Simulation summary

Crystal & Symmetry & Case & Functional & R at 589 nm [%] & Refractive index n (λ = 589 nm) & Extinction coefficient at 589 nm & Refractive index n (λ = 193 nm) & Extinction coefficient at 193 nm \\
\hline
AlNi$_{2}$Cu$_{5}$ & No. 12 & - & DFT (r2SCAN) & 61.19 & 2.061 & 3.446 & 1.224 & 1.909 \\
α-NbPd$_{3}$ & - & under biaxial strain of -1.2% in the (001) plane & DFT (r2SCAN) & 54.45 & 4.737 & 2.948 & 0.937 & 2.295 \\
Yb4Sb2O & I4/mmm & on the lattice of Yb4As2O & DFT (PBEsol) & 35.05 & 3.522 & 1.115 & 1.609 & 1.818 \\
SrRhNiBiSb & No. 129 & - & DFT (r2SCAN) & 42.28 & 2.101 & 2.223 & 1.751 & 1.954 \\
ordered Ir$_{2}$Te$_{1.25}$S$_{1.75}$ & No. 1 & under biaxial strain of +1.2% in the (001) plane & DFT (PBEsol) & 49.49 & 4.214 & 2.488 & 1.778 & 2.115 \\
Cr$_{3}$CoAl$_{4}$ & No. 123 & - & DFT (r2SCAN) & 47.36 & 3.334 & 2.559 & 2.333 & 2.084 \\
Al$_{2}$B$_{6}$N$_{5}$P$_{3}$ & No. 156 & -1% axial strain in the [1-100] direction & DFT (PBEsol) & 23.23 & 2.860 & 0.047 & 3.009 & 1.527 \\
ThCuSbO & No. 129 & - & BEEF-vdW & 49.80 & 4.280 & 2.494 & 1.845 & 1.962 \\